Computed values

monoclinic hafnium dioxide, substitutional In on the Hf site adjacent to substitutional Nb on the Hf site (In_{Hf}–Nb_{Hf}) by HSE06 -> binding energy of the complex for In_{Hf}[0] + Nb_{Hf}[+1] → (In_{Hf}–Nb_{Hf})[+1] (isolated defects minus complex) 0.13 eV, binding energy of the complex for In_{Hf}[-1] + Nb_{Hf}[+1] → (In_{Hf}–Nb_{Hf})[0] (isolated defects minus complex) 0.33 eV, binding energy of the complex for In_{Hf}[-1] + Nb_{Hf}[0] → (In_{Hf}–Nb_{Hf})[-1] (isolated defects minus complex) 0.08 eV, binding energy of the complex for In_{Hf}[-1] + Nb_{Hf}[-1] → (In_{Hf}–Nb_{Hf})[-2] (isolated defects minus complex) -0.22 eV